(10-10) NiVSi surface (#189) by r2SCAN -> E_surf 2.76 J/m²
(140) Cr3Ti2HfGe3 surface (#38) by r2SCAN -> E_surf 1.91 J/m²
(010) CdHgO2 surface (#12) by r²SCAN+rVV10 -> E_surf 0.97 J/m²
(11-22) Mg8Bi2Te5 surface (#156) by r²SCAN+rVV10 (remark: perhaps lowered by a distortion) -> E_surf 0.54 J/m²